{"compound": "Ca2Ag2In", "space_group": "Immm", "method": "r2SCAN", "color coordinate L*": 87, "a*": -1, "CIE b*": 5, "CIE 1976 a,b chroma": 5}